First-principles data

r2SCAN on HSE06 geometries predicts that Sn_{Hf}–Si_{Hf} in monoclinic hafnium oxide (P21/c) (charge +1, spin 1/2, about C1 symmetry, nucleus: O with 4 Hf at 2.14 to 2.31 Å, 2.48 Å from the atom with the most spin) has an e²qQ/h for ¹⁷O of -0.86 MHz and a net spin within the atom's Voronoi cell of 0.052 electrons. rev-vdW-DF2 gives Me-amd release from adsorbed SiHN(C(CH3)(NCH3))(CH3) to give adsorbed Me-amd and adsorbed SiH on Ni/Si-terminated NiSi(010) (axes b < a < c) (Me-amd: N,N'-dimethylacetamidinate) (remark: this method missed its lab check) a transition-state energy relative to the adsorbed reactant of 0.46 eV. r2SCAN gives one impact of a neutral 50 eV Ar atom on bare α-quartz SiO2(0001), closed by siloxane bridges (incident along the normal, aimed at a point 0.1 Å from the highest Si atom, on a line that passes 1.57 Å from O at the top and 1.51 Å from O 0.1 Å below the top, slab at 0 K) (remark: not checked against measurements; one trajectory, not a mean) a lasting change in total energy on going from the undisturbed target and free incident particle to the relaxed target plus any departed particles at rest of 4.06 eV. harmonic transition-state theory on r2SCAN+rVV10//rev-vdW-DF2 predicts that the reaction Ru(PhEt)(chd)* → Ru(cyclo[CH2CHCHCHCHCH])(PhEt)* + H* on Ru(10-15) precovered with 5.9 O per nm² (1.69 nm² cell, PhEt: ethylbenzene, chd: 1,3-cyclohexadiene) (remark: the same calculation in rev-vdW-DF2 missed its lab check on clean surfaces' barriers; a bond is so stretched that an adsorbate may be little more than its pieces; the layer rearranges into a higher form than its reference, and a lower one may exist; the search may have missed a lower arrangement of the layer; may be too fast, as any rise to the separated fragments isn't counted) has a 200 °C forward rate constant, log10(k/s⁻¹) of 10.8, a 300 °C forward rate constant, log10(k/s⁻¹) of 11.1 and a 400 °C forward rate constant, log10(k/s⁻¹) of 11.4. harmonic transition-state theory on rev-vdW-DF2 gives Co(CO)3(NO)* → Co(CO)2(NO)* + CO* on Si-terminated CoSi2(111) with 5.4 CH3 nm⁻² preadsorbed (1.12 nm² cell) (remark: this method missed its lab check on clean surfaces' barriers; the surface itself rearranges; may be too fast, as any rise to the separated fragments isn't counted) a 200 °C forward rate constant, log10(k/s⁻¹) of 4.2, a 300 °C forward rate constant, log10(k/s⁻¹) of 5.6 and a 400 °C forward rate constant, log10(k/s⁻¹) of 6.5. r2SCAN ΔSCF on r2SCAN+rVV10 geometries predicts that a C atom (bonded to O and 2 C, and to N of the surface) of intact adsorbed hexafluoroacetylacetone (enol) on amorphous Si2N2O with 1.7 NH2, 3.4 OH and 3.4 NH per nm² (coverage 0.85 per nm²) (remark: its lab check passed, but had no case like this; one small patch, and a learned potential made the glass; the surface is metastable, as it has a lower form; at best metastable, as a reacted form is lower) has an EB(C 1s) (adsorbate-free surface E_vac = 0, calibrated to one experimental line) of 293.56 eV. r2SCAN+rVV10 gives the band of the Ga-O stretch of O bonded to Ga and Si (one mode per cell) at the reacting site before the step O-SiH2(NEt2)* + H2O → O-SiH2(OH)* + HNEt2 (earlier: SiH2(NEt2)2 binds at O-H and loses NEt2 as HNEt2) on amorphous InGaZnO4 with 6.9 OH per nm² (1.2 nm² cell) (remark: one small patch, and a learned potential made the glass) an average bond length for the stretching mode of 1.807 Å, a Cartesian force constant of the bonded pair projected onto the bond axis of 16.6 eV/Å² and a contribution of the assigned motion to the band of 59 %. PBEsol on r2SCAN geometries gives dissolved Mo in OsAl (Pm-3m) (rich limits set by the pure elements or spontaneous vacancies, ignoring other compounds) (remark: the same calculation in r2SCAN missed its lab check) an activation energy for Al-vacancy-mediated diffusion at equilibrium under Os-rich conditions, referenced to the most stable site of 7.20 eV and an activation energy for Al-vacancy-mediated diffusion at equilibrium under Al-rich conditions, referenced to the most stable site of 8.28 eV. DD-PBE0 on HSE06 geometries predicts that H_{i}–La_{Hf} in HfZrO4 (HZO) (Pc) (polar orthorhombic phase, Hf and Zr in alternate (001) planes, charge -1, spin 1/2, about C1 symmetry, nucleus: Zr with 7 O at 2.07 to 2.30 Å, with the most spin) (remark: not checked against measurements; this charge is never the stable one) has an e²qQ/h (⁹¹Zr) of 37.9 MHz. HSE06 predicts that Ag_{Al} in α-alumina (R-3c) (charge +1, spin 1/2, about C1 symmetry, nucleus: O with 3 Al at 1.91 to 2.06 Å and 1 Ag at 2.00 Å, 2.0 Å from the atom with the most spin) has an isotropic part of the ¹⁷O hyperfine tensor of -12.6 MHz, a ¹⁷O dipolar hyperfine coupling T (A∥ = a_iso + 2T) of -7.00 MHz, an e²qQ/h for ¹⁷O of -6.99 MHz, an asymmetry parameter of the electric-field-gradient (EFG) tensor of 0.49, a net spin within the atom's Voronoi cell of 0.035 electrons and a local s-channel spin population (PAW-sphere projection) of 0.002 electrons. DD-PBE0 on HSE06 geometries predicts that a pair made of a missing C atom and vanadium at the Si position in 4H-silicon carbide (4H polytype, charge +2, spin 1/2, on the hexagonal site of C and the quasi-cubic site of Si, about Cs symmetry, nucleus: Si with 4 C at 1.87 to 1.89 Å, 3.11 Å from the atom with the most spin, mean of 2 alike) (remark: the isotropic part lacks core polarization) has an isotropic hyperfine constant a(²⁹Si) of -18.6 MHz and an anisotropic ²⁹Si hyperfine constant b (A∥ = a + 2b) of -1.42 MHz. r2SCAN on HSE06 geometries gives Y_{Al}–Ge_{Al} in wurtzite aluminum nitride (P63mc) (charge 0, spin 1/2, about C1 symmetry, nucleus: N with 3 Al at 1.87 to 1.92 Å and 1 Ge at 1.95 Å, 1.95 Å from the atom with the most spin) (remark: this charge is never the stable one; in a test radical the isotropic part was over 25% off the all-electron value) a ¹⁴N Fermi contact hyperfine constant of 67.4 MHz and a ¹⁴N dipolar HFCC A_dip (A∥ = A_iso + 2A_dip) of 5.84 MHz. DD-PBE0 on HSE06 geometries gives vanadium at the Ti position in anatase titanium dioxide (charge -1, spin 1, about C2v symmetry, nucleus: O with 2 Ti at 1.88 to 1.89 Å and 1 V at 2.07 Å, 2.07 Å from the atom with the most spin) an isotropic part of the ¹⁷O hyperfine tensor of 1.26 MHz, a ¹⁷O dipolar hyperfine coupling T (A∥ = a_iso + 2T) of -1.29 MHz, an e²qQ/h for ¹⁷O of 1.58 MHz and a net spin within the atom's Voronoi cell of 0.013 electrons. ωB97M-V/SMD//B3LYP-D4 with no outer waters gives the formation of [MoOF2(OH)2]⁻ and 2 H2O from [MoOF(OH)3(H2O)]⁻ and HF in water (remark: not checked against measurements, and ωB97M-V/SMD's mean absolute error on binding constants is 9.3 log units) a log10(Keq) at T = 25 °C of 9.9 and a ΔG° of reaction at 25 °C of -56.4 kJ mol⁻¹. LAK with a full core hole on r2SCAN geometries gives an O atom (neighbours Ga at 1.85 Å (which has 4 O), Ga at 1.96 Å (4 O), Zn at 2.01 Å (4 O), Ga at 2.25 Å (5 O); 3.12 Å from the defect) at an O vacancy (charge +2; the missing O was bonded to 1 Ga and 2 Zn; nearest metals Ga at 2.3 Å, Zn at 2.9 Å, Ga at 2.9 Å, Zn at 2.9 Å and Ga at 3.3 Å) in amorphous Ga-Zn-O with Ga:Zn = 5:1 (remark: such values missed their lab check; a learned potential made the glass) an oxygen K-edge absorption threshold shift ΔE relative to the same atom in the absence of the defect of -0.11 eV and an O K-edge XANES centroid shift (same atom, with defect minus without) of 0.17 eV. HSE06 ΔSCF on r2SCAN geometries predicts that Cd on Mg's site in MgO (Fm-3m) (charge 0, atom: O with 5 Mg at 2.01 to 2.13 Å and 1 Cd at 2.23 Å, 2.2 Å from the defect) (remark: such values missed their lab check) has an O 1s BE shift vs. pristine crystal of -0.10 eV. rev-vdW-DF2 with HSE06 band edges gives Bi on Te's site in trigonal Te (P3121) (with the pure elements as reservoirs) (remark: an unsure finite-size correction; not checked against measurements) a ΔHf (EF = E_VBM + Eg/2) of 0.00 eV and an equilibrium charge state for a mid-gap Fermi level of -1 e. r2SCAN+rVV10 predicts that a C atom (in C6H14N; bonded to 3 H and C; one of 4 alike) of the adsorbed product of the step SiH3(NiPr2) → SiH3* + NiPr2* on Mo(110)-(2×1)-O (θ = 1/2, 3-fold hollow sites) (coverage 0.89 per nm²) (remark: the product may have lower forms) has a shortest C-H bond distance of 1.08 Å, a longest C–H bond length of 1.09 Å, an interatomic distance between bonded C atoms of 1.53 Å and a height z (z = 0 at the top heavy atom of the adsorbate-free surface) of 2.4 Å. harmonic transition-state theory on rev-vdW-DF2 predicts that the reaction ScI* → Sc* + I* on Sc/Si-terminated ScSi(010) (axes c < a < b) (remark: this method missed its lab check on barriers) has a 200 °C forward rate constant, log10(k/s⁻¹) of 6.0, a 300 °C forward rate constant, log10(k/s⁻¹) of 7.1, a 400 °C forward rate constant, log10(k/s⁻¹) of 7.8 and a log10 of the reverse rate constant in s⁻¹ at 300 °C, per site at unit coverages of 10.1. TASK predicts that a Ge vacancy near the interface of pseudomorphic Si0.5Ge0.5 on Si(001) (2.1 Å into the Si0.5Ge0.5 from interface 1, at a site bonded to 4 Si) (remark: one site in one model; a metastable level in HSE06; a nearby site is lower; a lower state of another sort isn't counted; not converged with the cell's size; the same calculation in HSE06 missed its lab check) has a defect transition level (0/-2) above EV of Si0.5Ge0.5 of 0.21 eV. r2SCAN+rVV10 gives an isolated slab with 6 metal-atom layers built from bulk ferroelectric Pca21 HfO2 in the (001) orientation (polar axis c, 1×2 cell, with 2 × (OH⁻ added on the positive face and H⁺ added on the negative face), doped with 2 Lu for Hf and 1 O vacancy per 52 Å² cell, dopants in the outermost cation layer at the polarization's negative face) (remark: not checked against measurements) an average effective coordination number of Lu of 5.4. r2SCAN gives a free-standing 0.61 nm thick (001) film of PdSi (Pnma) (8 atomic layers, both faces Si-terminated and cut 0.73 Å above the next Pd layer) (remark: not checked against measurements) an energy per atom relative to the bulk crystal at 0 K of 0.501 eV atom⁻¹ and an excess energy normalized by the nominal surface area at 0 K of 1.66 J/m². harmonic transition-state theory on rev-vdW-DF2 gives the surface reaction CHCHCHCHCCH_ads → CHCCHCHCHC_ads + H_ads on TiN(100), N/Ti termination (remark: this method missed its lab check on barriers) a 200 °C forward rate constant, log10(k/s⁻¹) of 2.1, a 300 °C forward rate constant, log10(k/s⁻¹) of 4.0, a 400 °C forward rate constant, log10(k/s⁻¹) of 5.3 and a log10 of the reverse rate constant in s⁻¹ at 300 °C, per site at unit coverages of 10.4. r2SCAN gives an In atom (with a share of the trapped electrons; neighbours O at 2.14, 2.20 and 2.27 Å; nearest metal In at 2.84 Å; 3.62 Å from the defect) at interstitial H (charge -1; as a hydroxyl; nearest metals Zn at 2.5 Å, In at 2.7 Å, In at 2.8 Å, In at 3.0 Å and Zn at 3.1 Å) in amorphous InGaZnO_x (In/Ga/Zn molar ratio 2/1/2) (remark: a learned potential made the glass; metals trap two of the electrons, and in HSE06 such forms are almost never as stable as charge +1; includes a lasting rearrangement of the glass) a ns(defect) − ns(no defect) within the same atom's sphere of 0.22.